DFT results

r²SCAN gives calcium tin oxide (Ca3Sn2O7) (space group Pnma) a shear modulus G of 70 GPa and a modulus of elasticity in tension of 181 GPa. r²SCAN+rVV10 gives cadmium tin telluride (CdSn4Te5) (space group R-3m) a shear modulus G of 22 GPa and a modulus of elasticity in tension of 56 GPa. r²SCAN predicts that SrCaCoAlO5 (space group P212121) has a shear modulus G of 56 GPa and a modulus of elasticity in tension of 143 GPa. r²SCAN+rVV10 predicts that cadmium beryllium telluride (CdBeTe2) (space group Pmc21) has a shear modulus G of 23 GPa and a modulus of elasticity in tension of 59 GPa.